{"formula": "ZrIBr2", "sg": "#63", "case": "neutral iodine-site vacancy (VI), 32-atom simulation cell", "xc": "rVV10", "remark": "doubtful: the cells may differ in a second way, such as a distortion that only some of them made, so their differences needn't come from the stated change", "mean density of states in a window of roughly ±0.4 eV centred on E_F [states/eV per atom]": 0.693}